Simulation summary

When a two-dimensional crystal of Zr3S4Se2 is calculated with rSCAN, the ionization potential is 6.28 eV. We ran DFT-PBEsol on FeCo4Ni3 [P3m1] ([11-20]–[1-100] shear strain: +1.8%) and found that its density of states within about 0.2 eV of the Fermi level is 1.128 states/eV per atom, its spin polarisation near the Fermi level is -61.52 %, its largest spin moment on one atom is 2.148 μB, its energy relative to the unstrained cell is 0.949 meV/atom and its shear stress is 1.601 GPa. We ran DFT-PBEsol on InAlN2 [P3m1] (+0.5% biaxial strain in the (0001) plane) (remark: doubtful) and found that its mean electronic relative permittivity is 6.362. When Ta2O5 [Pmmn] is calculated with HSE06@PBE, the calculated band gap is 3.99 eV. In experiments on Ta2O5 (phase not stated), the band gap is 4.2 eV (300 K). We ran EAM (force field) on TiTaAl6 [P4/mmm] (remark: without LO-TO splitting) and found that its highest zone-center phonon is 290 cm-1. When CaPbZr2O6 [Pmm2] is calculated with DFT (LDA), the volume is 13.8 Å³/atom. We ran PBE0@PBE on In3Ga2Al3P8 [Cm] (biaxially strained by -1.5% in the (001) plane) and found that its calculated smallest direct gap is 2.767 eV. We ran PET-OMAD-S (machine-learned potential) on Li2PdH4 [I4/mmm] and found that its lowest optical phonon at the zone centre (negative if imaginary) is 242.9 cm⁻¹. We ran GLLB-SC on CaMg3H8 [Immm] (under 6 GPa) and found that its hole mass (harmonic mean over directions) is 0.988 m_e. We ran PBE+D3(BJ) on WReSe4 [Cm] (biaxially strained by -0.8% in the (100) plane) and found that its longest distance from Re to its first shell of neighbours is 2.533 Å and its strain normal to the (100) plane is 0.595 %. We ran SevenNet-l3i5 (machine-learned potential) on RuPtCu2Al8 [C2] and found that its bulk modulus is 113 GPa. We ran DFT-r2SCAN on Ba2LaCu3O7 [Pmmm] and found that its lattice constant a is 3.881 Å, its lattice constant b is 3.926 Å, its lattice constant c is 11.76 Å, its density is 6.638 g/cm³, its mean distance to the nearest neighbour is 2.105 Å and its shortest distance from Ba to its first shell of neighbours is 2.771 Å. Experimentally, it has a = 3.923, c = 11.782 Å (La-123 structure, X-ray diffraction, on the paper's own axes). When CuFeSe2 [P-42m] (+1.5% biaxial strain in the (001) plane) is calculated with DFT-PBEsol, the magnetic moment is 0.00 μB/atom. We ran rev-vdW-DF2 on Mo2SeTe3 [P-6m2] and found that its volume is 24.1 Å³/atom. When Zr2Ti2VN5 [R-3m] is calculated with DFT-PBE, the volume is 10.5 Å³/atom. We ran DFT-PBE on SrHfO3 [Imma] and found that its formation energy is -3.33 eV/atom. When SrHfO3 (monoclinic) is measured, the formation enthalpy is -1783.6 kJ/mol, or -3.6972 eV/atom (298 K). When SnGe2SiO8 [Imm2] is calculated with DFT-PBEsol, the hole mass (harmonic mean over directions) is 1.300 m_e. We ran DFT-PBEsol on CoCu [P6_3/mmc] and found that its volume is 10.8 Å³/atom. When ZrCrMo4N6 [P3m1] is calculated with DFT (LDA) (remark: doubtful: it includes the strain energy of another functional's geometry), the formation energy is -1.17 eV/atom. We ran DFT-r2SCAN on TaNbCN [Pmm2] and found that its density of states within about 0.2 eV of the Fermi level is 0.524 states/eV per atom and its mean Fermi velocity is 3.760 10⁵ m/s. When InAuP2 [R3m] is calculated with revPBE (remark: doubtful: it includes the strain energy of another functional's geometry), the formation energy is 0.16 eV/atom. When RuSi2 [Fm-3m] (on the lattice of NiSi2) is calculated with AM05, the density of states within about 0.2 eV of the Fermi level is 0.610 states/eV per atom and the mean Fermi velocity is 6.343 10⁵ m/s. When a two-dimensional crystal of Sb4S3Se3 is calculated with DFT-PBE, the calculated smallest direct gap is 1.223 eV. We ran DFT-PBE on Al3AsSb2 [P3m1] and found that its electron effective mass is 0.09 m_e.